According to DFT-r2SCAN, HfInS2 [R3m, no. 160] has an imaginary dielectric function ε_2 (interband only) at 3 eV of 12 and an imaginary dielectric function ε_2 (interband only) at 5 eV of 5.8.

According to DFT-r2SCAN, In3Mg [P4/mmm, no. 123] has an imaginary dielectric function ε_2 (interband only) at 0.5 eV of 175, an imaginary dielectric function ε_2 (interband only) at 0.75 eV of 106, an imaginary dielectric function ε_2 (interband only) at 1 eV of 67, an imaginary dielectric function ε_2 (interband only) at 1.25 eV of 44, an imaginary dielectric function ε_2 (interband only) at 1.5 eV of 30 and an imaginary dielectric function ε_2 (interband only) at 2 eV of 14.

At the DFT-r2SCAN level, Co4Rh3 [I4/mmm, no. 139] shows an imaginary dielectric function ε_2 (interband only) at 3 eV of 16 and an imaginary dielectric function ε_2 (interband only) at 5 eV of 5.1.

At the DFT-r2SCAN level, CuGaIn [P4/nmm, no. 129] shows an imaginary dielectric function ε_2 (interband only) at 3 eV of 6.7 and an imaginary dielectric function ε_2 (interband only) at 5 eV of 5.0.